Simulation summary

| formula | case | functional | mean r(Co–C) [Å] | mean bridged Co-Co distance [Å] | intermolecular d$_{min}$(O···H) [Å] | intermolecular d$_{min}$(C···H) [Å] | closest intermolecular O···O contact [Å] | intermolecular d$_{min}$(Co···O) [Å] |
|---|---|---|---|---|---|---|---|---|
| solid Co2(C8H12O)(CO)6 (C8H12O has SMILES C#CC1(O)CCCCC1) | molecular crystal, space group P-1, 4 formula units per primitive cell | rev-vdW-DF2 | 1.856 | 2.453 | 1.79 | 2.59 | 2.78 | 3.83 |